Calculated properties

Compound & Symmetry & Case & Theory & Result \\
\hline
rock-salt GeC & Fm-3m & - & GGA-PBE & mean atomic volume 10.8 Å³/atom \\
GeCrTe3 & - & sheet & HSE03 & E$_{vac}$ − E$_{VBM}$ 5.10 eV \\
tetragonal CsRbSn$_{2}$Cl$_{6}$ & P4/mmm, #123 & - & PW91 & m$_{e}$* 0.15 m_0 \\
Fe7W & Im-3m & +0.75% shear strain between [110] and [001] & DFT-LDA & net magnetic moment μ 1.67 μB per atom \\